Calculated properties

MnPd2Al (space group I4/mmm, no. 139) | v2-sregTM | net magnetic moment μ 1.0 μB/atom
RuFeCo4 (space group Pmmm, no. 47) | r2SCAN meta-GGA | net magnetic moment μ 1.7 μB/atom
ReMo2Se4Te2 (space group P3m1) | HSEsol | net magnetic moment μ 0.1 μB/atom
Sr3TiFe2O9 (space group P4/mmm, no. 123) | DFT-LDA | net magnetic moment μ 0.4 μB/atom
double perovskite Ba2LuRuO6, Fm-3m starting geometry | HSE06 hybrid DFT | net magnetic moment μ 0.3 μB/atom
TiAuAg (space group I4mm, no. 107), lattice fixed to that of ScAuAg | r2SCAN meta-GGA | net magnetic moment μ 0.2 μB/atom
Ba3Ni2O6 (space group I4/mmm, no. 139) | OFR2 | net magnetic moment μ 0.2 μB/atom
TiNiCo2 (space group P4/mmm), at 7.5 GPa | rMS-RPBEl | net magnetic moment μ 0.4 μB/atom
UCoAl4 (space group P-62m, no. 189), uniaxial strain ∥ [0001]: +3% | PBEsol+SOC (remark: doubtful) | net magnetic moment μ 0.2 μB/atom
VMo2S4 (space group C2/m, no. 12) | DFT (PBEsol) | net magnetic moment μ 0.2 μB/atom
Mn2Ru5RhGa4 (space group Cm), +3% biaxial strain in the (010) plane | DFT (PBEsol) (remark: not the ground state) | net magnetic moment μ 0.4 μB/atom
SrVI4 (space group P2/m, no. 10) | rev-vdW-DF2 | net magnetic moment μ 0.5 μB/atom
CsK2MnO4 (space group I-42m, no. 121) | mBJ | net magnetic moment μ 0.2 μB/atom
TiMoTaO6 (space group P-31c), +3% uniaxial strain along [11-20] | HSE06 hybrid DFT | net magnetic moment μ 0.3 μB/atom
VCu3 (space group Pm-3m, no. 221) | PBEsol+SOC | net magnetic moment μ 0.7 μB/atom
RuInO4 (space group P21/c, no. 14), +3% (001) biaxial strain | mBEEF | net magnetic moment μ 0.5 μB/atom